Simulation summary

compound  symmetry  case  theory  remark  result
diamond (C)  -  substitutional zirconium atom, charge +1, spin 1/2, about Cs symmetry, nucleus: C with 4 C at 1.51 to 1.54 Å, 3.61 Å from the atom with the most spin, mean of 2 alike  HSE06  -  ¹³C Fermi contact term a 7.35 MHz; ¹³C anisotropic hyperfine parameter b (A∥ = a + 2b) 1.41 MHz; spin-up minus spin-down electron count in the atom's Voronoi cell 0.010 electrons; s-projected spin magnetization within the atom's PAW sphere 0.001 electrons; Np↑ − Np↓ in the atom's PAW sphere 0.006 electrons
3C-SiC  F-43m  rhodium on the silicon site, 3C polytype, charge -1, spin 1, about Cs symmetry, nucleus: C with 3 Si at 1.84 to 1.87 Å and 1 Rh at 2.02 Å, 2.02 Å from the atom with the most spin, mean of 2 alike  DD-PBE0 on HSE06 geometries  the ground state is unsure  ¹³C Fermi contact term a 1.19 MHz; ¹³C anisotropic hyperfine parameter b (A∥ = a + 2b) 4.38 MHz; spin-up minus spin-down electron count in the atom's Voronoi cell 0.112 electrons